Computed values

According to HSE06 hybrid DFT, a complex of a Ga atom occupying an Al lattice site and a N vacancy in AlN (charge 0, spin 1/2, about C1 symmetry, nucleus: Al with 3 N at 1.88 to 1.91 Å, 3.09 Å from the atom with the most spin) (remark: the isotropic part lacks core polarization) has an isotropic ²⁷Al hyperfine coupling a of 112 MHz and an axial ²⁷Al hyperfine coupling b (A∥ = a + 2b) of 9.06 MHz. According to HSE06 hybrid DFT, a Co atom occupying an Al lattice site in alpha-Al2O3 [R-3c] (charge +1, spin 1/2, about C3 symmetry, nucleus: Al with 6 O at 1.84 to 2.04 Å, 3.57 Å from the atom with the most spin, mean of 3 alike) (remark: the isotropic part lacks core polarization) has an isotropic ²⁷Al hyperfine coupling a of 1.63 MHz and an axial ²⁷Al hyperfine coupling b (A∥ = a + 2b) of 0.59 MHz.